Simulation summary

formula & symmetry & functional & electron band mass [m_0] \\
\hline
BaSrMgP2 & Cmc21 & r2SCAN+rVV10 & 0.54 \\
Rb$_{2}$U$_{3}$ZrO$_{12}$ & R$\bar{3}$m & r2SCAN & 17.00 \\
PbThTe3 & P21/m & r2SCAN+rVV10 & 1.20 \\
SnV$_{4}$S$_{8}$ & F$\bar{4}$3m & r2SCAN & 1.30 \\
CH$_{5}$O$_{3}$P & P2$_{1}$/c & r2SCAN+rVV10 & 0.55 \\
CsTlMgBr$_{4}$ & P2$_{1}$/m & r2SCAN+rVV10 & 0.80 \\
Cs$_{2}$Ga$_{2}$Sb$_{2}$O$_{7}$ & P$\bar{3}$m1 & r2SCAN & 0.90 \\
RbNaIrCl$_{6}$ & P312 & r2SCAN+rVV10 & 14.00 \\
C$_{9}$H$_{9}$ClN$_{4}$O & P$\bar{1}$ & r2SCAN+rVV10 & 4.20 \\
K$_{2}$SrCeSe$_{4}$ & P2/m & r2SCAN+rVV10 & 28.00 \\
FeSc7Br12 & R-3 & r2SCAN+rVV10 & 9.40 \\
monoclinic zinc tungstate & - & r2SCAN & 1.50 \\
La$_{4}$Ga$_{2}$O$_{9}$ & P2$_{1}$/c & r2SCAN & 0.57 \\
ZnPSeS$_{2}$ & C2/m & r2SCAN+rVV10 & 0.29 \\
CsAuP & Cmce & r2SCAN+rVV10 & 0.66 \\
Sr$_{2}$CeMnO$_{6}$ & P2$_{1}$/c & r2SCAN+U & 11.00 \\